{"formula": "tetragonal Fe₂Sb", "sg": "P4/nmm", "xc": "HSE", "theoretical band gap [eV]": 0.00}
{"formula": "BaMg2As2", "sg": "I4/mmm", "xc": "LDA", "theoretical band gap [eV]": 0.51}
{"formula": "RbCsY2Se4", "sg": "P-6m2", "xc": "r²SCAN+D3(BJ)+SOC", "theoretical band gap [eV]": 2.17}
{"formula": "MgZn4SeTe4", "sg": "Imm2", "case": "+1.2% uniaxial strain along [001]", "xc": "M06-SX", "theoretical band gap [eV]": 2.34}
{"formula": "trigonal Ni₂Pt", "sg": "P3̄m1", "xc": "r²SCAN+rVV10", "theoretical band gap [eV]": 0.00}
{"formula": "TiSiO4", "sg": "P63mc", "xc": "DD-RSH-CAM", "theoretical band gap [eV]": 8.98}
{"formula": "trigonal InGeCrF₆", "sg": "P3", "case": "under uniaxial strain of +1.5% in the [112̄0] direction", "xc": "TPSSh", "theoretical band gap [eV]": 2.94}
{"formula": "Sn5PbC4Ge2", "sg": "P1", "xc": "HSE", "theoretical band gap [eV]": 0.00}
{"formula": "monoclinic Zn₃SSeTe", "sg": "Cm", "xc": "r²SCANh", "theoretical band gap [eV]": 2.21}
{"formula": "trigonal ordered Ga₀.₁₂₅Al₀.₈₇₅As", "sg": "P3m1", "xc": "HSE", "theoretical band gap [eV]": 2.09}
{"formula": "orthorhombic scandium(III) selenide", "sg": "Pnma", "case": "under biaxial strain of +3% in the (001) plane", "xc": "HSE", "theoretical band gap [eV]": 0.95, "expt.": "unstrained Sc2Se3 (Fddd): band gap 2.13 eV"}
{"formula": "Zr6GaSi", "sg": "Pm-3", "xc": "GGA-PBEsol", "theoretical band gap [eV]": 0.00}